With spin-polarised G0W0@HSE06, we obtain for VFe3O6 [R3, #146] (start: HSE06) a HSE06+G0W0 offset of the lowest empty d level above the conduction band minimum of 0.00 eV.